SnSi3 (space group R3m), (11-20) surface, 6.0 Å film, hydrogen-capped; GGA-PBE; electron affinity χ 3.36 eV
CrAsBr (space group P3m1), sheet, 1-layer; rev-vdW-DF2 (remark: doubtful); ionization potential 5.54 eV
SnS2(001) surface (space group Fd-3m), film thickness 7.9 Å; HSE06@PBE; theoretical direct band gap 1.933 eV [observed: bulk SnS2 (CdI2 type, P-3m1): smallest direct gap = 2.88 eV (single crystal, forbidden direct transitions, optical absorption)]
Sc2VN3(10-10) surface (space group P-3m1), film thickness 10.5 Å; PET-OMat-S (machine-learned potential); specific surface energy 2.11 J m⁻²
Na2S(110) surface (space group Fm-3m), film thickness 15.8 Å; DFT-LDA; theoretical band gap 2.22 eV
NiMoP2(11-20) surface (space group P6_3/mmc), film thickness 6.6 Å; r2SCAN meta-GGA; N(E) within ~0.2 eV of EF 0.498 states/eV per atom
CdAl (space group R-3m), (10-10) surface, 5.1 Å film; PBE+D3; theoretical band gap 0.00 eV
TaSnSe4 (space group P-3m1), As substituting for Se (next to 3 Sn), 1 in 16; optB88-vdW (remark: doubtful: it includes the strain energy of another functional's geometry); ΔE_sub 1.27 eV
ordered Sn0.0625Ge0.0625Si0.875 (space group P-42m); r2SCAN meta-GGA; theoretical widest DOS gap near the Fermi level EF 0.502 eV; theoretical HOMO-LUMO gap 0.502 eV
GeTe (space group Ibam), sheet, 1-layer; HSE06 hybrid DFT; theoretical direct band gap 1.079 eV
HfTiAg (space group I4mm); GGA-PBEsol; bulk modulus K 125 GPa
GeSi2O6 (space group C2); DFT-LDA; theoretical widest DOS gap near the Fermi level EF 4.609 eV; theoretical HOMO-LUMO gap 4.609 eV
Mg3ZnGe2O8 (space group P-3m1); GGA-PBEsol (remark: doubtful); harmonic average of the effective mass of holes over crystal directions 1.472 m_e
AuPt, (110) film, about 8 Å thick; DFT-LDA; N(E) within ~0.2 eV of EF 0.877 states/eV per atom
VCrH(010) surface (space group Cm), film thickness 4.3 Å; GGA-PBE; workfunction 3.69 eV
Mg3Cd3S3Te2Se(10-10) surface (space group P31m), film thickness 19.5 Å; HSE06@PBE; theoretical band gap 2.24 eV
TiMoCo (space group Ima2); r2SCAN meta-GGA; N(E) within ~0.2 eV of EF 0.968 states/eV per atom
ordered Sc0.5Al0.5N (space group R-3m), Sn-for-Al substitution, substituted fraction x = 1/7; GGA-PBEsol; unit-cell parameter a 3.054 Å; lattice constant c 14.89 Å; average nearest-neighbor distance at the 6-coordinate dopant site 2.166 Å; relative change in volume per atom 2.706 %
HfTiMo2Si4 (space group C2/m), neutral B in an interstitial position, 32-atom simulation cell, with respect to the elemental phases; AM05 (remark: doubtful: it includes the strain energy of another functional's geometry); formation enthalpy 0.33 eV
Pt3TeSe5 (space group P3m1); r2SCAN+D3(BJ); formation energy from the elements -0.43 eV per atom
Ni4AuCuSn2 (space group R-3m), Fe-for-Ni substitution (next to 1 Au, 3 Cu, 6 Ni and 4 Sn), 25% Fe substitution; DFT-LDA; N(E) within ~0.4 eV of EF 0.763 states/eV per atom; spin polarisation of the electronic states near the Fermi level -36.17 %; net spin magnetisation per cell 2.122 μB; maximum local spin moment 1.989 μB
Li3N (space group P6/mmm), (10-10) surface, 9.4 Å film; r2SCAN meta-GGA; ionization potential 2.87 eV
cubic GaAs(110) surface, film thickness 10.0 Å; PBEsol+D3; electron affinity χ 4.05 eV [observed: electron affinity = 4.07 eV (single crystal, (110) face, photoelectric threshold minus gap)]
InAl3As4 (space group Cm), (010) surface, 6.1 Å film; PET-OMAD-S (machine-learned potential); specific surface energy 0.67 J m⁻²